Computed values

With RPBE on rescaled rev-vdW-DF2 geometries, we obtain for sulfur replacing one aluminum atom in the outermost layer of the (110) surface of CoAl terminated by aluminum and cobalt (remark: the same calculation in rev-vdW-DF2 missed its lab check on pure metals) a S-for-Al substitutional energy with μ(S) = E(H₂S, gas) − E(H₂, gas) and μ(Al) = E(solid Al) per atom of 0.71 eV and an energy of segregation from the corresponding site 4.1 Å deep to this site (negative if favorable) of -2.15 eV.
With B2GP-PLYP-D3(BJ)//ωB97X-D3(BJ), we obtain for the gas-phase dissociation Sn(OtBu) → Sn + OtBu (remark: not checked against measurements; an atom's spin-orbit lowering may be too small) a bond dissociation energy at 0 K of 3.35 eV.
Calculations on a neutral V atom interacting with a neutral Ir atom in vacuum (lowest-lying state found, taken as positive with the positive pole at Ir) with scalar-relativistic r2SCAN yield a dipole moment μ at an interatomic distance of 0.7 Å of -2.68 D, a dipole moment μ at an interatomic distance of 0.8 Å of -2.30 D, a dipole moment μ at an interatomic distance of 0.9 Å of -2.42 D, a dipole moment μ at an interatomic distance of 1 Å of -2.64 D, a dipole moment μ at an interatomic distance of 1.1 Å of -2.72 D and a dipole moment μ at an interatomic distance of 1.2 Å of -3.02 D.
Calculations on boron at the germanium position (BGe) in argutite (GeO₂) with DD-RSH-CAM (remark: this method missed its lab check on levels) yield a zero-phonon line for electron capture in charge state 0 of 3.04 eV, a Franck–Condon relaxation energy on electron trapping by the 0 charge state of 1.50 eV, an average phonon energy for electron capture in charge state 0 of 62 meV, a lower-bound Huang-Rhys factor for capture of an electron by the defect with charge 0 of 24.0, a classical barrier height Eb for radiationless electron capture at defect charge 0 of 0.40 eV and a PL peak position for radiative electron capture by the 0 charge state of 1.54 eV.
Calculations on 2H-phase WS₂ (P63/mmc) with 6.25% substitution of As for S (dopant density 2.3×10²¹ cm⁻³) (ordered uncharged dopants in a bulk layered crystal, r2SCAN+rVV10-optimized lattice of the undoped material, spin-orbit effects ignored) with HSE06 on r2SCAN+rVV10 geometries (remark: this method missed its lab check) yield a calculated shift in bandgap energy from the undoped to the doped crystal (host-like band edges) of -0.250 eV.
Calculations on an O vacancy near the interface of Al2O3 on Ge(001) (1.4 Å into the amorphous Al2O3 from interface 1, the upper (001) face of Ge against Al2O3, at a site bonded to 1 Al + 1 Ge) with r²SCAN (remark: one site in one model; one charge is only metastable; includes a wider rearrangement of the stack; not converged with the cell's size; a lower structure may be missing; the same calculation in HSE06 missed its lab check) yield an energy of the +2/0 charge transition level above the valence-band maximum of germanium of -0.16 eV.
With ωB97M-V/SMD//B3LYP-D4, we obtain for the aqueous cleavage of the Ge-H bond of GeH(GeH3)2-H (a cluster model of germanium) by HF with H3O⁺ (3 extra explicit H2O, [preassociated etchant] = 1 M, direct route, no adduct) (remark: this method missed its lab check; ωB97M-V's barriers for Ge and SiGe are far above those from measured etch rates) a ΔG‡(25 °C, largest rise from reactants or any earlier minimum) of 131.8 kJ/mol and a log10(k_Eyring/s⁻¹) per bond at 25 °C with 1 mol/L pre-associated etchant of -10.3.
Calculations on substoichiometric antipolar Pbca ZrO₂ missing 6.25% of its oxygen atoms, with the vacancies uncompensated (fully relaxed Zr₃₂O₆₀ supercell) with r²SCAN (remark: not checked against measurements) yield a shortest lattice parameter of the pseudocubic cell of 5.051 Å, an intermediate edge length of the pseudocubic cell of 5.058 Å and a maximum pseudocubic lattice parameter of 5.270 Å.
With HSE, we obtain for oxygen vacancy (V_O) close to the interface between amorphous SiO₂ and amorphous InGaZnO₄ (2.2 Å into the amorphous InGaZnO4 from interface 1, total charge 0, reaction: the O vacancy + H2 → 2 H on its cations) (remark: one path at one site in one model; may include a change elsewhere in the stack; not checked against measurements) an initial-state energy relative to the isolated neutral site and gas-phase H₂ of 0.45 eV, a transition-state energy relative to the isolated neutral site and gas-phase H₂ of 1.15 eV and a FS energy referenced to the separated reactants, neutral site and gas-phase H₂ of 0.39 eV.
With HSE06 on r2SCAN geometries, we obtain for a Ga atom (neighbours O at 1.83, 1.85, 1.88 and 1.90 Å; nearest metal In at 3.02 Å; 4.47 Å from the defect) at an O vacancy (charge +1; the missing O was bonded to 2 In and 2 Ga; nearest metals In at 2.0 Å, Ga at 2.1 Å, Ga at 2.3 Å, In at 2.6 Å and Zn at 2.9 Å) in amorphous InGaZnO4 (remark: not checked against measurements; a learned potential made the glass; it may ionize in a larger cell; this method's Ga and In couplings were 30 to 70% too small in two measured radicals; the isotropic part lacks core polarization; this form is never the stable one in HSE06) an isotropic component of the ⁶⁹Ga hyperfine coupling tensor of 159 MHz, a ⁶⁹Ga hyperfine tensor principal component with the smallest absolute value of 152 MHz, a ⁶⁹Ga hyperfine principal value (intermediate in magnitude) of 152 MHz and a largest-magnitude ⁶⁹Ga A-tensor principal component of 171 MHz.
With transition-state theory on rev-vdW-DF2//r2SCAN+rVV10, we obtain for the reaction O-H* + Hf(NEtMe)4 → O-Hf(NEtMe)3* + HNEtMe (Hf(NEtMe)4 = tetrakis(ethylmethylamido)hafnium) at a full inhibitor layer of acetylacetone (enol) (bound by Hacac + OH* → C5H7O2* + H2O; 3.3 per nm²) on amorphous HfO2 with 6.7 OH per nm² (1.19 nm² cell, gas at 10 Pa) (remark: not checked against measurements; a surface atom is drawn up, over an unknown barrier; an unconfirmed saddle; crowded by its periodic images; one patch of a glass that a learned potential made; with estimated vibrations) a log10 of the site-normalised net rate (s⁻¹) at 150 °C, parallel reactions not considered of -23.9, a log10 of the site-normalised net rate (s⁻¹) at 250 °C, parallel reactions not considered of -20.7 and a log10 of the site-normalised net rate (s⁻¹) at 350 °C, parallel reactions not considered of -18.6.
Calculations on a C atom (bonded to H and 2 C, and to Rh of the surface) of intact adsorbed acetylacetone (enol) on bare Rh(111) slab (adsorbed at a surface density of 1.01 × 10¹⁴ per cm²) with PBEsol ΔSCF on r2SCAN+rVV10 geometries (remark: its lab check passed, but had no case like this) yield an EB(C 1s) (EF = 0, calibrated to one experimental line) of 284.29 eV.
Calculations on a freestanding (101)-oriented nonpolar Pbcn Hf₀.₅Zr₀.₅O₂ thin film with a thickness of 12 cation layers (pristine surface, alternating planes of hafnium and zirconium, indexed using lattice parameters 4.9, 5.7 and 5.2 Å) with r2SCAN+rVV10 (remark: this method missed its lab check) yield a Δd_7,8/d_bulk (cation layers counted from the higher-vacuum-level face) of -2.7 %, a Δd_8,9/d_bulk (cation layers counted from the higher-vacuum-level face) of 4.5 %, a Δd_9,10/d_bulk (cation layers counted from the higher-vacuum-level face) of -8.0 %, a Δd_10,11/d_bulk (cation layers counted from the higher-vacuum-level face) of 17.7 % and a Δd_11,12/d_bulk (cation layers counted from the higher-vacuum-level face) of -32.7 %.
With r2SCAN + defect scattering theory, we obtain for hydrogen displaced off-center from the aluminum lattice site in Al₃Sc (space group Pm3̄m) (remark: not checked against measurements) a dilute-limit defect resistivity per at.% of 10.2 μΩ cm per at.%.
Calculations on the reaction [C2H5O]* + HfCl4 → Cl* + [C2H5O]HfCl3 at a full inhibitor layer of ethanol (bound by EtOH + OH* → C2H5O* + H2O; 5.6 per nm²), less one molecule per cell, on Cu₂O(100) with a bridging OH density of 5.6 nm⁻², as a model of the native oxide on Cu (lateral cell area 1.43 nm², under 10 Pa of gas) with transition-state theory on rev-vdW-DF2//r2SCAN+rVV10 (remark: not checked against measurements; from a constrained structure, not a true saddle; in the adsorbed product the ligand only bridges to the surface; other bonds change too; with estimated vibrations) yield a log10 kr (reverse reaction, kr in s⁻¹) at 250 °C of 7.1.
Calculations on the band of the Si-O stretch of OH bonded to Si (mixed with the bend of OH bonded to Si; the higher in wavenumber of 2 such; one mode per cell) at the reacting site before the step O-H* + O-SiH3* → (O)2SiH2* + H2 (earlier: SiH3(NiPr2) binds at O-H and loses NiPr2 as HNiPr2) on a-SiO₂ surface at a coverage of 4.1 OH/nm² (supercell cross-section 1.5 nm²) with rev-vdW-DF2 (remark: one small patch, and a learned potential made the glass) yield a ⟨d⟩ of the stretching bonds of 1.609 Å.
Calculations on Cr on Sb's site in rhombohedral Sb2Te3 (space group R-3m) (with the pure elements as reservoirs) with r2SCAN+rVV10 with HSE06 band edges (remark: an unsure finite-size correction; not checked against measurements) yield a formation energy for EF in the middle of the band gap of -0.53 eV and a q minimizing the formation energy E_f(q) at EF = Eg/2 above the VBM of 0.00 e.
With LAK on r2SCAN geometries, we obtain for an O atom (bonded to 3 In at 2.10 Å) in amorphous indium gallium zinc oxide with an atomic ratio of In:Ga:Zn = 5:1:6 (no defects, quench #2) (remark: such values missed their lab check; a learned potential made the glass) a ¹⁷O quadrupolar coupling constant C_Q of 4.43 MHz.
With r2SCAN molecular dynamics, we obtain for one impact of a neutral 25 eV H atom on MoS₂ in the monolayer limit (incident along the normal, on a line that passes 1.44 Å from S at the top and 1.89 Å from S at the top, slab at 0 K) (remark: not checked against measurements; the error in the total energy is over a tenth of the energy lost; one trajectory, not a mean) a kinetic energy of the transmitted H of 24.94 eV and a share of its energy that the transmitted H keeps of 99.7 %.
Calculations on an O atom (bonded to 1 In, 2 Ga and 1 Zn at 1.88 to 2.23 Å) in amorphous In-Ga-Zn oxide (In:Ga:Zn = 1:2:1) (defect-free, quenched sample 4) with HSE06 on r2SCAN geometries (remark: such values missed their lab check; a learned potential made the glass) yield a ¹⁷O quadrupolar coupling constant C_Q of -1.10 MHz.
With r²SCAN, we obtain for oxygen vacancy (V_O) close to the interface between amorphous ZrO₂ and amorphous Al₂O₃ (distance to interface 2 = 5.2 Å, in a-Al₂O₃, Al coordination number 3, EF − E_VBM(a-ZrO₂) = 0, μ from the O₂ molecule) (remark: one site in one model; a lower structure may be missing; not checked against measurements) a formation energy of the +2 charge state of 0.30 eV.
With vdW-DF2, we obtain for Hf(OtBu)4 adsorbed on bare TiN(100) (undissociated, 0.56 molecules/nm²) (remark: the same calculation in r2SCAN+rVV10 missed its lab check) an adsorption energy (negative if bound) of -2.29 eV.
Calculations on an O atom (bonded to 2 In and 1 Zn; to 3 In and 1 Zn without the defect; 2.70 Å from the defect) at an O vacancy holding two H (charge 0; as two H on metals; the missing O was bonded to 1 In, 1 Ga and 2 Zn; nearest metals Zn at 1.9 Å, Ga at 1.9 Å, Zn at 2.2 Å, In at 2.8 Å and Ga at 3.4 Å) in amorphous In-Ga-Zn oxide (In:Ga:Zn = 3:1:2) with HSE06 on r2SCAN geometries (remark: such values missed their lab check; a learned potential made the glass) yield a ¹⁷O quadrupolar coupling constant C_Q of 5.98 MHz.
Calculations on MoOBr₃(ads) → MoOBr₂(ads) + Br(ads) on hexagonal MoSi₂(101̄1) (Si termination) with optB88-vdW//rev-vdW-DF2 (remark: this method puts whole depositions too far uphill; the surface itself rearranges) yield a ΔEr (each adsorbed species calculated separately) of -0.88 eV.